Relaxed structures from a DFT study of Mg at the (20-21)[1-210] symmetric tilt grain boundary in hcp Ru

They can include metastable forms and reference structures, such as a clean host or a free molecule. Learned potentials proposed many of the starting structures, and made any amorphous part.

A bicrystal and its third vector (MgRu131), relaxed in r2SCAN:
132
Lattice="8.1123 0 0 -4.0562 8.8405 0 0 0 25.0972" pbc="T T T"
Ru 1.35 1.645 0
Ru 4.055 1.643 0
Ru 6.759 1.645 0
Ru -1.355 8.216 0
Ru 1.352 8.216 0
Ru 4.055 8.217 0
Ru -1.353 4.109 1.175
Ru 1.35 4.109 1.175
Ru 4.055 4.108 1.174
Ru -2.707 6.348 1.331
Ru -0.001 6.349 1.331
Ru 2.704 6.348 1.331
Ru 1.35 0.001 2.203
Ru 4.054 -0.001 2.203
Ru 6.759 0.001 2.203
Ru -0.001 2.246 2.372
Ru 2.703 2.246 2.369
Ru 5.407 2.246 2.369
Ru -0.002 4.712 3.387
Ru 2.701 4.712 3.388
Ru 5.408 4.712 3.388
Ru -1.354 6.993 3.52
Ru 1.351 6.992 3.52
Ru 4.055 6.993 3.522
Ru -0.002 0.611 4.483
Ru 2.702 0.61 4.481
Ru 5.406 0.61 4.481
Ru 1.352 2.86 4.662
Ru 4.055 2.861 4.661
Ru 6.758 2.86 4.662
Ru -1.356 5.348 5.612
Ru 1.352 5.348 5.612
Ru 4.054 5.345 5.611
Ru -2.707 7.606 5.808
Ru -0.001 7.609 5.807
Ru 2.704 7.606 5.808
Ru 1.35 1.226 6.727
Ru 4.054 1.227 6.727
Ru 6.758 1.227 6.727
Ru -0.001 3.486 6.922
Ru 2.703 3.491 6.923
Ru 5.407 3.49 6.923
Ru -2.699 5.979 7.88
Ru -0.002 5.971 7.882
Ru 2.695 5.979 7.88
Ru -1.355 8.23 8.053
Ru 1.352 8.23 8.053
Ru 4.055 8.227 8.054
Ru -0.002 1.826 9.023
Ru 2.704 1.851 9.011
Ru 5.404 1.851 9.011
Ru -1.354 4.103 9.145
Ru 1.351 4.103 9.145
Ru 4.055 4.119 9.16
Ru -1.369 6.578 10.125
Ru 1.365 6.578 10.125
Ru 4.054 6.584 10.172
Ru 4.055 0.019 10.318
Ru -2.695 8.83 10.345
Ru 2.693 8.829 10.345
Ru 1.355 2.482 11.207
Ru 4.054 2.477 11.217
Ru 6.753 2.482 11.207
Ru -0.002 4.681 11.406
Ru 2.697 4.73 11.369
Ru 5.413 4.731 11.369
Ru -0.001 0.635 12.55
Ru 2.662 0.654 12.549
Ru 5.448 0.654 12.549
Mg -0.001 7.145 12.548
Ru -2.755 7.189 12.548
Ru 2.752 7.189 12.547
Ru -0.001 4.681 13.692
Ru 2.697 4.732 13.73
Ru 5.413 4.731 13.729
Ru 1.358 2.482 13.89
Ru 4.056 2.477 13.88
Ru 6.754 2.483 13.89
Ru 4.055 0.019 14.78
Ru -2.696 8.83 14.752
Ru 2.692 8.83 14.752
Ru 4.056 6.585 14.926
Ru -1.367 6.579 14.972
Ru 1.366 6.579 14.972
Ru 4.055 4.119 15.937
Ru -1.354 4.104 15.953
Ru 1.352 4.104 15.953
Ru -0.001 1.826 16.075
Ru 2.705 1.851 16.085
Ru 5.406 1.851 16.086
Ru -1.355 8.231 17.045
Ru 1.352 8.231 17.045
Ru 4.055 8.228 17.045
Ru -2.698 5.98 17.217
Ru -0.001 5.972 17.216
Ru 2.696 5.98 17.217
Ru -0.001 3.487 18.176
Ru 2.703 3.492 18.175
Ru 5.407 3.492 18.175
Ru 1.351 1.227 18.37
Ru 4.055 1.227 18.37
Ru 6.759 1.227 18.37
Ru -2.707 7.608 19.29
Ru -0.001 7.61 19.291
Ru 2.704 7.608 19.29
Ru -1.355 5.349 19.485
Ru 1.353 5.349 19.485
Ru 4.055 5.346 19.485
Ru 1.352 2.861 20.436
Ru 4.055 2.862 20.436
Ru 6.758 2.861 20.435
Ru 0 0.612 20.613
Ru 2.703 0.611 20.616
Ru 5.408 0.611 20.616
Ru -1.353 6.994 21.578
Ru 1.351 6.994 21.578
Ru 4.055 6.994 21.576
Ru -0.001 4.713 21.71
Ru 2.702 4.713 21.709
Ru 5.409 4.713 21.709
Ru -0.002 2.246 22.726
Ru 2.702 2.246 22.728
Ru 5.407 2.246 22.728
Ru 1.351 0.001 22.894
Ru 4.055 0 22.895
Ru 6.76 0.001 22.895
Ru -2.707 6.348 23.767
Ru -0.001 6.349 23.767
Ru 2.704 6.348 23.767
Ru -1.353 4.109 23.922
Ru 1.35 4.109 23.922
Ru 4.055 4.108 23.923

A bicrystal and its third vector (MgRu43), relaxed in r2SCAN:
44
Lattice="2.7041 0 0.0001 -1.352 8.8405 0.0002 0.0005 0.0008 25.1648" pbc="T T T"
Ru 1.351 1.645 0
Ru 1.352 8.221 0
Ru 1.351 4.112 1.174
Ru -0.001 6.354 1.33
Ru 1.351 0.004 2.206
Ru -0.001 2.249 2.371
Ru -0.001 4.719 3.39
Ru 1.351 6.997 3.519
Ru -0.001 0.617 4.485
Ru 1.351 2.867 4.657
Ru 1.351 5.351 5.609
Ru -0.001 7.611 5.808
Ru 1.351 1.236 6.73
Ru -0.001 3.499 6.926
Ru -0.001 5.985 7.894
Ru 1.351 8.245 8.043
Ru -0.001 1.842 9.026
Ru 1.351 4.094 9.157
Ru 1.351 6.571 10.096
Ru 1.351 0.02 10.338
Ru 1.351 2.477 11.234
Ru -0.001 4.709 11.419
Ru 0 0.675 12.583
Mg 0 7.15 12.582
Ru 0.002 4.709 13.745
Ru 1.354 2.477 13.932
Ru 1.354 0.019 14.826
Ru 1.354 6.571 15.069
Ru 1.354 4.092 16.009
Ru 0.002 1.84 16.138
Ru 1.354 8.244 17.123
Ru 0.002 5.983 17.271
Ru 0.002 3.497 18.239
Ru 1.354 1.235 18.436
Ru 0.002 7.609 19.357
Ru 1.354 5.349 19.556
Ru 1.354 2.866 20.508
Ru 0.002 0.616 20.68
Ru 1.354 6.996 21.647
Ru 0.002 4.717 21.774
Ru 0.002 2.249 22.795
Ru 1.354 0.002 22.96
Ru 0.001 6.352 23.836
Ru 1.354 4.112 23.991
